[r2SCAN+rVV10] MgSnO2 in Pmm2, sheet, 2 layers: average nearest-neighbour interatomic distance = 2.040 Å, z_max − z_min of the atomic positions = 6.966 Å, average interlayer distance d = 4.682 Å
[HLE17] MgY2ScC in P4/mmm: DOS near E_F (about ±0.4 eV) = 0.923 states/eV per atom
[WC] WC-type HfS(11-20) surface, t_film = 8.4 Å: DOS near E_F (about ±0.2 eV) = 0.669 states/eV per atom
[MS0] Nb5Ir7 in Pmm2, neutral vacancy on the Ir sublattice (site 3 of 5), supercell size: 24 atoms, chemical potential limit: Ir-rich (remark: doubtful: it includes the strain energy of another functional's geometry): E_form = 2.7 eV
[DFT-r2SCAN] ordered Mo1.5W1.5Si in R32: volume per atom = 15 A^3/atom
[DFT-PBEsol] TaAu2Cu in P4/mmm, (110) surface, 4.1 Å film: γ_surf = 1.8 J m-2
[PET-MAD-S 1.6 (machine-learned potential)] Zr3Se2 in I4/mmm: Hill-averaged shear modulus G_H = 42.14 GPa, Young's modulus (Voigt–Reuss–Hill average) = 106.3 GPa, C11 = 171.8 GPa, C12 = 96.32 GPa, C13 = 37.62 GPa, C33 = 74.17 GPa
[AM05] Mg2Pd4AuBi(11-20) surface in R-3m, t_film = 6.8 Å: DOS near E_F (about ±0.2 eV) = 0.545 states/eV per atom
[vdW-DF3-opt1] Hf2Zr2C3 in P-1, N substituting for C (next to 3 Hf and 3 Zr), 1 in 12: DOS near E_F (about ±0.4 eV) = 0.350 states/eV per atom
[GAM] Ru2Co3Al5 in P4/mmm, neutral Al-on-Co antisite (8-fold site), periodic cell with 40 atoms: DOS near E_F (about ±0.4 eV) = 0.511 states/eV per atom, spin polarization ratio near the Fermi energy = 0.30 %, total spin magnetic moment of the cell = 0.783 μ_B, maximum local spin moment = 0.479 μ_B
[r2SCAN+SOC] TaW2SnS8, P substituting for S (next to 3 W) in a sheet, 1 in 32: DOS near E_F (about ±0.4 eV) = 0.281 states/eV per atom
[sX-LDA] ordered ZnTe0.75Se0.25 in R-3m (remark: doubtful: it includes the strain energy of another functional's geometry): energy of mixing ΔE_mix (reference states: ZnTe and ZnSe, both in space group R-3m) = 7.481 meV atom⁻¹